First-principles data

the gas-phase ion-pair formation e⁻ + ZrCpCl3 → ZrCl3⁺ + Cp⁻ + e⁻ was studied in r²SCAN-D4//ωB97X-D3(BJ) (remark: not checked against measurements), where its reaction threshold energy from thermochemistry at 0 K equals 10.12 eV.
the gas-phase dissociation Ni(iPr-amd) → Ni + iPr-amd (iPr-amd: N,N'-diisopropylacetamidinato) was studied in PBE0-D3(BJ)//ωB97X-D3(BJ) (remark: not checked against measurements), where its D_0 equals 3.12 eV.
A C atom (bonded to 3 H and O; one of 4 alike) of intact adsorbed Hf(OMe)4 on Ru(0001) surface with a 1/4 ML p(2×2) oxygen adlayer in hcp hollow sites (at a coverage of 0.99/nm²) was studied in PBEsol ΔSCF on r²SCAN+rVV10 geometries (remark: not checked against measurements), where its core-level C 1s binding-energy shift (relative to C bonded to 3 H and O in gaseous Hf(OMe)4, after adding the adsorbate-free surface's work function) equals -0.89 eV.
Within r²SCAN+rVV10, an isolated slab with 4 metal-atom layers built from bulk ferroelectric Pca21 HfO2 in the (111) orientation (4 adsorbed H2O per face in a 45 Å² cell, negative face given 1 H⁺ taken from the positive face, polar direction c) (remark: not checked against measurements; some molecules are loosely bound and turn easily; sensitive to the arrangement of H; the k-mesh can miss a band edge) is found to have a bulk-based EA of the positively polarized surface of 1.25 eV and an electron affinity from the bulk CBM at the negative polar surface of 0.31 eV.
Within r²SCAN+rVV10, the etch step (*Si)(*SiH)SiF2 + HF(g) + H2O(g) → (*SiH)SiF3 + *SiH + H2O(g) (HF breaking the Si-Si back bond, with H2O as the proton's relay; once the site has reacted with 1 HF) on Si(110) surface with each topmost Si atom bonded to one H atom (simulation box with 1.25 nm² in-plane area) is found to have a Δμ_⊥ per cell (outward positive, post-step minus pre-step surface, any gas product gone) of -0.17 e Å.
Within detailed balance with unit sticking on RPBE//rev-vdW-DF2, the SiH3OH adsorbate on Mo(111) (remark: the same calculation in rev-vdW-DF2 missed its lab check on binding energies) is found to have a base-10 logarithm of the desorption rate constant in s⁻¹ at 200 °C of 5.1, a base-10 logarithm of the desorption rate constant in s⁻¹ at 300 °C of 7.1 and a base-10 logarithm of the desorption rate constant in s⁻¹ at 400 °C of 8.5.
Within RPBE//rev-vdW-DF2, the reaction C2H5* → CH3* + CH2* on Si-terminated TiSi(210) (axes b < c < a) is found to have an E_TS − E_IS, with the adsorbed reactant as initial state of 1.65 eV.
Br migration by the interstitial mechanism in C in Fd-3m (path: the lowest for long-range travel, charge +1) was studied in DFT (PBEsol) (remark: the same calculation in r2SCAN missed its lab check), where its migration volume ΔV_m = ∂E_m/∂P equals -0.1 Å³, its lowest slope of migration energy vs. tensile biaxial strain in the (001) plane among hop orientations equals -29 meV/%, its maximum ∂E_m/∂ε_biax over orientations, (001) plane, tensile strain positive equals 22 meV/%, its min. dE_m/dε over orientations (uniaxial stress ∥ [110], tensile ε > 0) equals -261 meV/% and its maximum strain derivative of the migration barrier over orientations, uniaxial stress along [110] (tensile strain positive) equals 282 meV/%.
Within RPBE, Al vacancy in Al in Fm-3m (remark: the same calculation in r2SCAN missed its lab check on diffusion in compounds, but not in pure metals) is found to have a defect formation energy of 0.65 eV.
The reaction Ru(tmm)(CO)3 → Ru(tmm)(CO)2* + CO (Ru(tmm)(CO)3 = tricarbonyl(trimethylenemethane)ruthenium) at a full inhibitor layer of HCOOH (bound by HCOOH + OH* → CHO2* + H2O; 1.4 per nm²), less one molecule per cell, on methylated a-SiO2 (SiOCH model) with 2.8 Si-CH3 and 1.4 OH per nm² (1.45 nm² surface unit cell, gas-phase pressure of 10 Pa) was studied in transition-state theory on ωB97M-V//r²SCAN+rVV10 (remark: not checked against measurements; an unconfirmed saddle; one patch of a glass that a learned potential made; the slab may have a lower form; with estimated vibrations), where its Arrhenius E_a of the reaction from the adsorbed state at 250 °C equals 1.62 eV, its log10 of the surface reaction rate constant relative to the adsorbed state, k in s⁻¹, T = 250 °C equals -2.6, its log10(k_rev/s⁻¹) at 250 °C equals 8.1 and its log10 of the reactive sticking coefficient at 250 °C equals -15.7.
Within B2GP-PLYP-D3(BJ)//ωB97X-D3(BJ), the gas-phase dissociative electron attachment e⁻ + BiF2 → BiF + F⁻ (remark: not checked against measurements) is found to have a reaction threshold energy from thermochemistry at 0 K of 0.43 eV.
Within LAK on r²SCAN geometries, an In atom (bonded to 6 O; 3.69 Å from the defect) at an O vacancy holding one H (charge -1; as H on metal; the missing O was bonded to 1 In, 1 Ga and 1 Zn; nearest metals In at 1.5 Å, Ga at 1.6 Å, Ga at 2.6 Å, Ga at 3.5 Å and Ga at 3.6 Å) in InGaZnO4 in the amorphous state (remark: such values missed their lab check, which had only other elements; a learned potential made the glass; the structure isn't a minimum in HSE06; metals trap two of the electrons, and in HSE06 such forms are almost never as stable as charge +1) is found to have a nuclear quadrupole interaction constant C_Q(¹¹⁵In) of -107 MHz.
Within HSE06 ΔSCF on r²SCAN geometries, a Ga atom (neighbours O at 1.83, 1.87 and 1.88 Å; H at 1.59 Å; nearest metal In at 2.87 Å; 1.59 Å from the defect) at an O vacancy holding one H (charge +1; as H on metal; the missing O was bonded to 1 In and 2 Ga; nearest metals Ga at 1.9 Å, Ga at 2.0 Å, In at 2.3 Å, In at 3.3 Å and Ga at 3.5 Å) in a-In-Ga-O (cation ratio In:Ga = 1:2) (remark: not checked against measurements; a learned potential made the glass; without the cell's charged background, about 0.2 eV higher per unit of positive charge) is found to have a Ga 2p core-level shift (CLS) from the mean Ga binding energy in the pristine film of -0.02 eV.
SiCl3N(CH3)2* dissociation to SiCl2N(CH3)2* + Cl* on Ni-terminated δ-Ni2Si(100) (cell axes ordered b < a < c) was studied in harmonic transition-state theory on r²SCAN+rVV10//rev-vdW-DF2 (remark: the same calculation in rev-vdW-DF2 missed its lab check on barriers), where its log10 of the forward rate coefficient in s⁻¹ at 200 °C equals 7.6, its log10 of the forward rate coefficient in s⁻¹ at 300 °C equals 8.4, its log10 of the forward rate coefficient in s⁻¹ at 400 °C equals 9.0, its log₁₀(k_−1/s⁻¹), reverse step, per site with θ = 1 for each reacting adsorbate, T = 300 °C equals -1.0 and its common logarithm of the reaction probability per molecule striking the surface from the gas at 300 °C equals 0.0.
Within HSE06 hybrid DFT, a nickel interstitial (Ni_i) in GaN (charge +1, spin 1/2, about Cs symmetry, nucleus: Ga with 4 N at 1.94 to 1.95 Å, 3.92 Å from the atom with the most spin, mean of 2 alike) is found to have a ⁶⁹Ga quadrupole coupling constant of 11.6 MHz, an asymmetry of the EFG tensor of 0.37, a spin-up minus spin-down electron count in the atom's Voronoi cell of 0.007 electrons, a site-projected net spin of s character (PAW sphere) of 0.003 electrons, a p-orbital spin population in the atom's PAW sphere of 0.005 electrons and an atomic d spin population ρ_d (PAW sphere) of 0.001 electrons.
One CO2 molecule in amorphous SiBCN with 8% H (modelled as Si28B24N54C8H10) was studied in transition-state theory on r²SCAN on r²SCAN+rVV10 geometries (remark: not checked against measurements; the glass is a bond-switching model; may hold only below about 10^3 Pa; for the intact gas, which may also react with the glass; may be too low, as a cell with no path isn't counted; uncertain by an order of magnitude or more; a real film may be far more permeable; in some cells the gas reacts beyond the saddle), where its log10 permeability in mol/(m s Pa) at 25 °C (dilute-gas limit, median of 3 cells) equals -35.1.
Within DFT (PBEsol), t-HfO2:Ca (P42/nmc) with 3.12% Ca on the cation sublattice and 1.56% charge-compensating V_O on the O sublattice (0% biaxial strain relative to the polar phase's (001) plane, lowest-energy orientation for this phase, one Hf31CaO63 SQS cell) (remark: the same calculation in r2SCAN+rVV10 missed its lab check) is found to have a ΔE relative to the polar Pca2_1 film of 60.4 meV per formula unit.
The reaction CoCp2 → Co(C5H5)* + C5H5* (CoCp2 = bis(cyclopentadienyl)cobalt) on clean (111) surface of copper (0.88 nm² of surface per supercell) was studied in optB88-vdW//r²SCAN+rVV10 (remark: not checked against measurements), where its reaction energy from the separated reactants to the adsorbed products equals -1.20 eV.
Within LC-ωPBE-D3(BJ)/SMD//B3LYP-D4, the cleavage of the Si–Si bond in the Si cluster model SiH2(OH)-SiH2F by aqueous OH⁻ (3 extra explicit H2O, [etchant] = 1 M, associative pathway) (remark: this method missed its lab check) is found to have a Δ‡G at 25 °C (greatest increase from the reactants or any preceding local minimum) of 45.1 kJ mol⁻¹ and a per-bond log10 TST rate (rate in s⁻¹) for 1 M etchant at T = 25 °C of 4.9.
YRu2Ge2 in I4/mmm (r2SCAN structure) was studied in HSE06 + Boltzmann transport with a constant mean free path (remark: not checked against measurements), where its transverse orbital magnetoresistance ratio averaged over three axes for field times mean free path of 100 T nm equals 0.35 %, its transverse orbital magnetoresistance ratio averaged over three axes for field times mean free path of 1000 T nm equals 14 %, its orbital Δρ/ρ (B ∥ I, three-axis average, Bℓ = 100 T nm) equals 0.12 % and its orbital Δρ/ρ (B ∥ I, three-axis average, Bℓ = 1000 T nm) equals 4.8 %.
Lu-doped layered hexagonal Ga0.75Sc0.25N (12.5% of cation sites, layers held flat) (zero pressure, one Ga30Sc12Lu6N48 SQS) was studied in HSE06 on r²SCAN+rVV10 geometries (remark: not checked against measurements), where its relative energy (wurtzite phase = 0) equals 189.7 meV per formula unit.
Within r²SCAN+rVV10, monoclinic P21/c Hf0.5Zr0.5O2 doped with 18.8% Ti on the cation sites (zero pressure, one Hf13Zr13Ti6O64 SQS) (remark: not checked against measurements) is found to have an E − E_Pca2_1 of -51.7 meV per formula unit.
Within PBE0-D3(BJ)//ωB97X-D3(BJ), the gas-phase dissociative ionization e⁻ + ZnCl(OCH2CF3) → Zn(OCH2CF3) + Cl⁺ + 2 e⁻ (remark: not checked against measurements) is found to have a reaction threshold energy from thermochemistry at 0 K of 17.35 eV.
An O vacancy holding one H (charge -1; with two electrons trapped on metals) in a-In-Ga-O (cation ratio In:Ga = 3:1) was studied in r2SCAN meta-GGA (remark: not checked against measurements; a learned potential made the glass; without the cell's charged background, about 0.2 eV higher per unit of positive charge; with the core hole its sign may differ; most sites may ionize in a larger cell; some sites include a lasting rearrangement of the glass; most sites are probably less stable than at charge +1), where its initial-state ΔE_B(O 1s) (mean for the defect's O neighbors within 4 Å, referenced to the same atoms in the defect-free cell, averaged over 9 sites) equals -0.07 eV, its initial-state O 1s binding energy shift (averaged over O atoms within 4 Å of the defect, relative to the same atoms in the defect-free structure, minimum of 9 sites) equals -0.23 eV and its initial-state O 1s BE shift (avg. over O within 4 Å of the defect vs. same atoms without it, max. of 9 sites) equals 0.26 eV.